First-principles data

crystal; space group; theory; conduction-band effective mass [m0]
Na2AgCuTe2; P-6m2; DFT-r2SCAN; 0.11